Calculated properties

r²SCAN predicts that monoclinic YScPt2 [P21/m] has a nearest neighbours (Sc–Pt) of 2.64 Å and a nearest neighbours (Y–Pt) of 2.91 Å.

r²SCAN predicts that monoclinic Tl2Rh2PuO6 [C2/m] has a nearest neighbours (Rh–O) of 2.07 Å, a nearest neighbours (Pu–O) of 2.24 Å and a nearest neighbours (Tl–O) of 2.82 Å.

r²SCAN predicts that LaFe4Sb12 [Im-3] has a nearest neighbours (Fe–Sb) of 2.56 Å and a nearest neighbours (La–Sb) of 3.42 Å.

r²SCAN predicts that Pd4Pt3Zn [C2/m] has a nearest neighbours (Pd–Pt) of 2.71 Å and a nearest neighbours (Pd–Zn) of 2.71 Å.

r²SCAN gives monoclinic Mg2AsPO7 [Cm] a nearest neighbours (P–O) of 1.53 Å, a nearest neighbours (As–O) of 1.66 Å and a nearest neighbours (Mg–O) of 2.02 Å.

r²SCAN predicts that orthorhombic Y7NiSe5 [Cmcm] has a nearest neighbours (Y–Se) of 2.80 Å and a nearest neighbours (Y–Ni) of 2.81 Å.

r²SCAN predicts that monoclinic Sc2Pt2Ga3Sn [Cm] has a nearest neighbours (Pt–Ga) of 2.56 Å, a nearest neighbours (Pt–Sn) of 2.68 Å and a nearest neighbours (Sc–Pt) of 2.78 Å.

r²SCAN+rVV10 gives KBr [Pm-3m] a nearest neighbours (K–Br) of 3.40 Å.